Computed values

MgNiF4 (Cmmm, No. 65) | PET-OMat-S (machine-learned potential) | cell volume per atom: 11 Å³/atom
spinel cadmium aluminate | HSE06@PBE | calculated band-gap energy: 4.4 eV
Cu2InScO4 (P-3m1, No. 164) | DFT-PBEsol | formation energy per atom: -1.8 eV per atom
La2Co2AlAs (P4mm, No. 99), (001)-plane biaxial strain: +1.5% | PET-OMat-S (machine-learned potential) | cell volume per atom: 22 Å³/atom
AgCuCl2 (R-3m, No. 166), at 12 GPa | DFT-PBEsol | ΔV/V_0: -13.00 %
CuPt-ordered Ga2PAs (R3m) | PET-OMat-S (machine-learned potential) (remark: without LO-TO splitting) | top zone-centre optical mode: 337 1/cm
Li2CuSb (F-43m), -1% biaxial strain in the (001) plane | PET-MAD-S 1.6+D3(BJ) (machine-learned potential) | E_strained − E_unstrained: 0.726 meV/atom | avg. in-plane stress (+ = tension): -0.773 GPa
Ti4HgPbC2 (P-6m2), +0.5% biaxial strain in the (11-20) plane | DFT-PBEsol | lattice constant a: 3.146 Å | lattice constant c: 13.95 Å | ρ: 8.692 g/cc | ⟨d_NN⟩: 2.338 Å | distance from lead to the closest atom in its first coordination shell: 3.018 Å | longest center-to-vertex distance in the Pb coordination polyhedron: 3.146 Å
ordered Al0.5Ga1.5O3 (Cm, No. 8), uniaxial strain ∥ [001]: +1% | DFT-PBE | effective mass of electrons: 0.26 m₀
VNiAs (F-43m, No. 216), cell parameters taken from VNiSb | DFT-r2SCAN | calculated band-gap energy: 0.0 eV
Pt5NiSi3 (Amm2, No. 38) | DFT-PBEsol | lattice constant a: 3.485 Å | unit-cell parameter b: 11.26 Å | lattice constant c: 6.396 Å | ρ: 14.79 g/cc | ⟨d_NN⟩: 2.390 Å | distance from silicon to the closest atom in its first coordination shell: 2.335 Å
nickel arsenide (P63/mmc, No. 194), wurtzite starting geometry | revPBE (remark: doubtful) | density of states N(E) averaged over approximately E_F ± 0.2 eV: 0.806 states/eV per atom | ⟨v_F⟩: 4.913 10⁵ m/s
TaNbSe8 (P422) | MACE-MPA-0 (machine-learned potential) | lowest q = 0 optical phonon frequency ν_opt (minus sign if imaginary): 82.31 1/cm
spinel CdY2S4 | DFT-PBEsol | lowest q = 0 optical phonon frequency ν_opt (minus sign if imaginary): 53.12 1/cm | signed birefringence (n_ε − n_ω): 0.000
Hg11Ga4P4Cl16 (C2/m), -1% uniaxial strain along [001] | DFT (LDA) | E_strained − E_unstrained: 0.290 meV/atom | uniaxial stress (tension positive): -0.241 GPa
TiMoCoAl (F-43m, No. 216) | DFT-r2SCAN | total magnetic moment per atom: 1.0 μB/atom